Calculated properties

Calculations on CGe2Pb2Si3 (space group C2) with TPSS (remark: doubtful: it includes the strain energy of another functional's geometry) yield an enthalpy of mixing ΔH$_{mix}$ from the I$\bar{4}$2m end members CGe$_2$Si$_5$ and CGe$_2$Pb$_5$ of 82.28 meV atom⁻¹.